First-principles data

| crystal | space group | method | Stokes shift of the Ce³⁺ emission [eV] |
|---|---|---|---|
| Ca2BF7 | No. 12 | PBEsol ΔSCF | 0.22 |
| hurlbutite (CaBe2P2O8) | - | PBEsol ΔSCF | 0.17 |